optB88-vdW//rev-vdW-DF2 gives EtCp + O → cyclo[C(CH2CH2)CHCHCHCH] + OH (all species adsorbed on Mo(110)) (remark: the same calculation in rev-vdW-DF2 missed its lab check) an activation barrier from the separately adsorbed reactants of 1.46 eV. RPBE//rev-vdW-DF2 predicts that cyclo[C(C(C)(CH3))CHCHC(CH3)CHCH]* + O* → cyclo[C(C(C)(CH3))CHCHC(CH2)CHCH]* + OH* on Ru(0001) has an activation barrier from the separately adsorbed reactants of 1.71 eV.